DFT results

monoclinic HfO₂ (space group P2₁/c), Ba incorporated on the Hf sublattice, N↑ − N↓ equivalent to 1 μB at q = +1 and 0 μB at q = 0
functional: DD-r²SCAN
remark: such values missed their lab check
photon energy of vertical emission on electron capture at charge +1, if radiative: 3.94 eV

a free-standing (110) film of 8 cation layers cut from polar orthorhombic (Pca21) Hf0.5Zr0.5O2, polar axis c, Hf and Zr in alternate planes, at -1.5% biaxial strain, bare
functional: one-shot HSE06 on r²SCAN+rVV10 orbitals and geometries
remark: not checked against measurements
surface formation energy (mean of both faces, relative to the equally strained crystal): 1.67 J/m^2
total energy referenced to the zero-strain bulk monoclinic phase (space group P21/c): 554.0 meV per cation
total energy of the uncleaved crystal at matching strain relative to that of undeformed monoclinic bulk (space group P21/c): 88.8 meV per cation